MnAgSe2 (space group P-3m1, trigonal) | DFT-r2SCAN | a: 3.818 angstrom | cell length c: 6.432 angstrom | crystal density: 6.558 g/cc | mean nearest-neighbor separation: 2.682 angstrom | minimum interatomic distance: 2.631 angstrom
cinnabar (mercuric sulfide) (space group P3_221, trigonal), As on the Hg site, 8.33% As | r²SCAN+rVV10 | a: 4.210 angstrom | cell length c: 9.662 angstrom | ⟨dNN⟩ (dopant site, 2-fold coordination): 2.226 angstrom | atomic volume change ΔΩ/Ω0: 1.652 %
ZrRu3C (space group Pm-3m), Ti substituting for Zr, 1 in 8 | DFT-r2SCAN | a: 4.063 angstrom | ⟨dNN⟩ (dopant site, 12-fold coordination): 2.838 angstrom | atomic volume change ΔΩ/Ω0: -0.652 %
Ca6As3O2 (space group I4/mmm, tetragonal) | DFT-r2SCAN | a: 4.580 angstrom | cell length c: 23.49 angstrom